When methoxo(methyl)bis(methylcyclopentadienyl)hafnium adsorbed on bare noncrystalline HfO<sub>2</sub> (1.19 nm² supercell) is calculated with r2SCAN+rVV10 (remark: crowded by its periodic images; one patch of a glass that a learned potential made; the adsorbed molecule has a nearly broken bond), the shortest distance from the molecule's O to the surface's Hf is 2.02 Å, the shortest distance from the molecule's Hf to the surface's O is 2.14 Å, the shortest distance from the molecule's C to the surface's Hf is 2.52 Å, the elongation of the molecule's most stretched Hf-C bond on adsorption is 57 % and the net Bader charge of the adsorbed molecule is 0.06 e.